Mg16ReSb7N24 (space group Pm) was studied in r2SCANh, where its enthalpy of formation equals -0.53 eV atom⁻¹.

a (110)-oriented A15 Mo3Pt surface (space group Pm-3n) was studied in r²SCAN, where its electron work function equals 4.21 eV.

Within HSE06, Mg2ZnO3 (space group Cmc2_1) is found to have a theoretical minimum direct band gap of 4.34 eV.

Within r2SCAN+rVV10, ZnTiN2 (space group Cm) is found to have a magnetic moment of 0.00 μ_B/atom.

In experiments on PtS2 (P-3m1), the density is 7.66 g/cm³ (298 K) and the cohesive energy is 4.25 eV per atom (heats of formation). Within r2SCAN+rVV10, 1T-platinum disulfide (space group P-3m1) is found to have a crystal density of 7.68 g/cc, a decomposition energy (negative if stable) of -100 meV atom⁻¹ and a cohesive energy of the solid of 4.51 eV atom⁻¹.

Within r2SCAN+rVV10, a (0001)-oriented Bi13Te12Se4Cl8 surface (space group R-3m) is found to have a surface formation energy of 0.10 J m-2.

Pb2Y2O7 (space group Fd-3m) was studied in HSE06, where its theoretical minimum direct band gap equals 2.42 eV, its crystal density equals 7.80 g/cc and its decomposition energy (negative if stable) equals -21 meV atom⁻¹.

Within r²SCAN, a (010)-oriented Sc5Hf2Ta3Os10 surface (space group Immm) is found to have a surface formation energy of 2.81 J m-2.

Within r²SCAN, the (130) surface of Ca8As2S5 (space group Cmc21) is found to have an IP of 3.69 eV.

Within PET-MAD corrected by r2SCAN+U, by classical dynamics, Ba2Bi2O5 (space group Pbam) (element: O, temperature: 1200, vacancies: 2) is found to have a log₁₀ Dtr of O (or upper bound) at 1200 K for a vacancy fraction of 2% on its sublattice (classical MD, DFT-corrected potential) of -6.14 cm²/s and a log O-ion conductivity (or upper bound) at 1200 K with 2% O vacancies of -0.67 log₁₀ of S/cm.

Within r2SCAN+rVV10, a (101)-oriented alpha′-tetraphosphorus triselenide surface is found to have a surface formation energy of 0.18 J m-2.

CuScI4 (space group C2/m) was studied in r2SCAN+D4, where its V/N equals 34.2 Å³ per atom.